Computed values

formula  symmetry  system  method  remark  total magnetic moment per atom [Bohr magnetons per atom]
Fe2CoNiB4  Pm, #6  Amm2 ordering  GGA-PBEsol  doubtful: it relaxed to a cell whose proportions differ from the given one's by over 8%  0.2